compound & space group & case & theory & surface energy σ [J/m²] \\
\hline
BaCoGa₆ (111) & P4/mmm & nonmagnetic calculation & DFT (PBEsol) & 1.00 \\